DFT results

a mean-field microkinetic model on r2SCAN+rVV10//rev-vdW-DF2 (worse than guessing on published processes) run on thermal ALD of Ru on Ru(0001) from Ru(cod)(CO)3, then O3, doses: 10 Pa for 2 s then 100 Pa for 10 s, with 5 s purges, cod: 1,5-cyclooctadiene (remark: this model missed its lab check; the model has no sink for the precursor's carbon, so any that stays limits growth; no growth of Ru, with solid RuO2 favoured; that may be false, as this functional puts deposition too far uphill) finished: net Ru growth per cycle at 100 °C = 0.00 atoms/nm², net Ru growth per cycle at 200 °C = 0.00 atoms/nm², net Ru growth per cycle at 300 °C = 0.00 atoms/nm²
DFT-r2SCAN run on non-crystalline In-Ga oxide of metal composition In:Ga = 1:2, O atom (bonded to 1 In and 2 Ga; 2.61 Å from the defect) at interstitial H (charge +1; as a hydroxyl; nearest metals Ga at 2.4 Å, Ga at 2.4 Å, Ga at 2.7 Å, Ga at 2.8 Å and Ga at 3.0 Å) (remark: not checked against measurements; a learned potential made the glass; includes a lasting rearrangement of the glass; without the cell's charged background, about 0.2 eV higher per unit of positive charge; with the core hole its sign may differ) finished: initial-state ΔBE(O 1s) vs. the O mean in the defect-free film = 0.12 eV, initial-state oxygen 1s core-electron binding energy minus that of the same atom without the defect = -0.40 eV
BEEF-vdW on rescaled rev-vdW-DF2 geometries run on single F impurity on a lattice site in the uppermost plane of the stepped (211) surface of Rh, F moves off-site on relaxation (remark: the same calculation in rev-vdW-DF2 missed its lab check on pure metals) finished: reaction energy for substituting F for Rh, consuming HF(g) and yielding ½ H2(g) and Rh(s) = -0.02 eV, energy of the impurity at this site relative to the same kind of site 4.5 Å deep (negative means more stable here) = -3.52 eV
scalar-relativistic r2SCAN run on isolated neutral Co–Pb atom pair, lowest-lying state found, taken as positive with the positive pole at Pb finished: dipole moment at a separation of 0.35 Å = -2.62 D, dipole moment at a separation of 0.4 Å = -2.83 D, dipole moment at a separation of 0.45 Å = -0.41 D, dipole moment at a separation of 0.5 Å = -0.31 D, dipole moment at a separation of 0.6 Å = 0.71 D, dipole moment at a separation of 0.7 Å = 1.75 D
rev-vdW-DF2 run on ZnMe2 adsorbed on bare Ir(111), coverage 0.98 per nm², reacted: split into ZnCH3 (on Ir) and CH3 (on Ir), 1 Zn-C bond opened (remark: the same calculation in r2SCAN+rVV10 missed its lab check) finished: adsorption energy with surface reaction, referenced to the gas-phase molecule (exothermic negative) = -2.06 eV
RPBE on rescaled rev-vdW-DF2 geometries run on Hf substituting for one Al atom at a depth of 2.4 Å in Al(111) (remark: the same calculation in rev-vdW-DF2 missed its lab check on pure metals) finished: ΔE_sub (Hf from Hf(s), Al to Al(s)) = -0.84 eV, energy of the impurity at this site relative to the same kind of site 4.7 Å deep (negative means more stable here) = 0.22 eV
DFT-r2SCAN run on gallium nitride [P63mc, hexagonal], γ-line for a rigid shift of 1/3[1-100] on the (0001) plane, glide-set plane, 2% in-plane biaxial tension finished: modulus of the Burgers vector for this slip = 1.875 Å
LC-ωPBE-D3(BJ)/SMD//B3LYP-D4 with no outer waters run on aqueous conversion of [In(C5H10NO2S)(H2O)4]²⁺ (pentagonal bipyramidal, singlet, ligand bound by 1 amine N, 1 carboxyl O and 1 thioether S) to [In(C5H11NO2S)(OH)(H2O)4]²⁺ (octahedral, singlet, ligand bound by 1 carboxyl O, protonated at amine N), balanced by liquid water; ligand, in any protonation state: L-methioninate (remark: not checked against measurements) finished: standard Gibbs energy change at 25 °C = 11.0 kJ mol⁻¹